- BiTaO4(010)/BaAgSb(0001): r2SCAN+rVV10 W_sep 1.64 J/m^2, d_min (film–substrate) 2.49 Å, potential step due to the interface dipole 1.07 eV
- amorphous ScTaO4 on Si: r2SCAN (remark: a learned potential made the glass; this method failed its lab check) gate dielectric density 5.611 g/cc, ε_∞ of the gate dielectric 3.879